First-principles data

At the DFT (r2SCAN) level, cubic Ti3HfC4 (No. 221) shows a shear modulus of 190 GPa and a Young's modulus of 456 GPa.
At the G₀W₀@r2SCAN (with r2SCAN's spin-orbit coupling added) level, orthorhombic TiBi2O5 (No. 36) shows a calculated least direct gap by G0W0 with spin-orbit coupling of 4.07 eV and a calculated excess of the least direct gap over the band gap by G0W0 with spin-orbit coupling of 0.21 eV.
According to the RPA on the volume (on r2SCAN's orbitals), tetragonal Ga2CuAsTe2 (No. 119) has a volume by the RPA of 25.63 Å³ per atom.
According to DFT (r2SCAN), the (120) surface of Co2GeP (Pmn21) (no spin) has a work function of 5.07 eV.
According to DFT (r2SCAN), monoclinic Sn2Mg2AsP3 (No. 5) has a bulk modulus of 60 GPa.
According to DFT (r2SCAN), the (11-23) surface of rhombohedral InF3 (No. 167) has an ionization energy of 8.98 eV.
At the r2SCAN+U level, the (110) surface of FeZrTaO6 (P42nm) shows an ionization energy of 7.31 eV.
At the DFT (r2SCAN) level, orthorhombic ZrSrSe3 (No. 62) shows a volume of 26.2 Å³/atom.
At the DFT (r2SCAN) level, KAsO2 (Cc) shows a net moment of 0.00 μB/atom.
According to DFT (r2SCAN), NaCl-type BiLu has a shear modulus of 40 GPa and a Young's modulus of 99 GPa.
According to DFT (r2SCAN), orthorhombic CrHfSi (No. 62) has a shear modulus of 97 GPa and a Young's modulus of 235 GPa.
At the DFT (r2SCAN) level, orthorhombic TiSc2O5 (No. 63) shows an energy of formation of -3.66 eV/atom.
At the DFT (r2SCAN) level, trigonal Bi2BaO6 (No. 162) shows a volume of 17.5 Å³/atom.
At the DFT (r2SCAN) level, K2LiFeO3 (Cmme) shows a net moment of 0.00 μB/atom.
According to DFT (r2SCAN), the (010) surface of orthorhombic CuNaSe2 (No. 58) has an ionization energy of 5.75 eV.
According to r2SCAN+rVV10, the (001) surface of monoclinic Bi3AcS6 (No. 11) has a surface energy of 0.45 J/m2.
At the DFT (r2SCAN) level, the (101) surface of Sr-åkermanite (MgSr2Si2O7) (No. 113) shows an ionization energy of 5.44 eV.
According to r2SCAN+rVV10, In2Te2S (Imm2) has a density of 5.25 g/cm³, an energy above competing phases of 45 meV/atom and a cohesive energy of 3.17 eV/atom.
According to DFT (r2SCAN), monoclinic Rh2BaGe2 (No. 14) has a calculated band gap of 0.00 eV.
At the DFT (r2SCAN) level, orthorhombic CoTaSi (No. 62) shows a bulk modulus of 253 GPa.
According to DFT (r2SCAN), Hf5ZrN5 (C2/m) has a volume of 12.7 Å³/atom.
According to DFT (r2SCAN), the (111) surface of FeNiPt6 (P4/mmm) has a surface energy of 1.97 J/m2.
At the r2SCAN+rVV10 level, monoclinic K2GeTe4 (No. 14) shows an energy of formation of -0.65 eV/atom.
At the DFT (r2SCAN) level, the (001) surface of orthorhombic Co6Fe5Ge (No. 71) shows a surface energy of 2.24 J/m2.
At the DFT (PBEsol) level, tetragonal TlPd5As (No. 123) shows a density of 11.95 g/cm³, an energy above competing phases of -47 meV/atom and a states at Fermi level of 0.15 per eV per atom.
At the DFT (r2SCAN) level, monoclinic RbCO2F (No. 11) shows a bulk modulus of 13 GPa.
According to r2SCAN+U, rhombohedral Fe5SiO8 (No. 160) has a gain of the lowest order found, collinear or not, over the try's own of 0.0 meV per magnetic atom, a gain of a non-collinear order with the crystal held of 0.0 meV per magnetic atom, a gain of a non-collinear order over the lowest collinear one of 0.0 meV per magnetic atom, a gain of a non-coplanar order over the lowest flat or collinear one of 0.0 meV per magnetic atom, a lead of the lowest order, collinear or not, over parallel spins of 129 meV per magnetic atom and a magnetisation with spins free to turn of 0.96 T.
At the vdW-DF3-opt2 level, monoclinic Sb2OSe2 (No. 12) shows a density of 5.83 g/cm³ and an energy above competing phases of 13 meV/atom.
According to DFT (r2SCAN), antiperovskite Mn3SnN (Pm-3m) has a shear modulus of 59 GPa and a Young's modulus of 145 GPa.
At the DFT (r2SCAN) level, cubic Mg2C (No. 225) shows a volume of 13.3 Å³/atom.
At the CCSD(T) on pairs of molecules (with Hartree-Fock, MP2 and D4 for the rest) level, CF4 (C2/c) shows a lattice energy by CCSD(T) of 18.0 kJ/mol.
At the DFT (r2SCAN) level, triclinic Sr3As2O6 (No. 2) shows a density of 4.70 g/cm³, an energy above competing phases of -49 meV/atom and a cohesive energy of 5.05 eV/atom.